r2SCAN+rVV10 run on La2SnO5 in P-3m1 finished: E_f = -3.02 eV/atom
r2SCAN+rVV10 run on Fe2PdS4 in P4122 finished: net magnetic moment μ = 0.14 μB per atom
DFT (r2SCAN) run on Fe5CoGe2 in Pn-3m finished: average volume per atom = 11.8 Å3/atom
r2SCAN+U run on MnO in Pa-3 finished: incompressibility = 120 GPa; vs expt.: MnO (manganosite, Fm-3m): bulk modulus = 153 GPa (single crystal, 298 K, adiabatic)
DFT (r2SCAN) run on AlRuO3 in P-1 finished: average volume per atom = 9.6 Å3/atom
rev-vdW-DF2 run on TiSe5 in Cmcm finished: theoretical density = 5.05 g/cm^3, energy above the convex hull of competing phases = -11 meV per atom, D(E_F) = 0.01 per eV per atom
r2SCAN+U run on Fe2AlVO6 in R3 finished: maximum on-site magnetic moment = 3.93 Bohr magnetons, μ_0M = 0.24 T, energy advantage of parallel spin alignment over the best alternative arrangement = -162 meV per magnetic atom
r2SCAN+rVV10 run on MgBe2WN4 in I-42m finished: net magnetic moment μ = 0.00 μB per atom
r2SCANh run on MoAgAsS in R3m finished: computed VBM–CBM gap = 0.99 eV
DFT (r2SCAN) run on Zn2InRuO6 in R3 finished: net magnetic moment μ = 0.00 μB per atom
r2SCAN+U run on Cu9Mg8Fe3Sb4O27 in P-62m finished: E_f = -1.85 eV/atom
DFT (r2SCAN) run on Ni5CuSbSe2 in I-4m2 finished: average volume per atom = 14.8 Å3/atom
r2SCAN+rVV10 run on FeSi3P5 in P1 finished: computed VBM–CBM gap = 0.65 eV
r2SCAN+rVV10 run on CdBr2 in I41/amd, no spin finished: average volume per atom = 29.7 Å3/atom
r2SCAN+rVV10 run on TlCd5O(OH)6F5 (101) surface in Pm finished: γ_surf = 0.79 J/m^2
DFT (r2SCAN) run on Mn3Pd in Pmmn finished: E_f = -0.28 eV/atom